Computed values

ThS in Fm-3m, compare: mixture / RPBE against the same mixture relaxed again / energy in RPBE above the mixture of its competing phases -101 meV per atom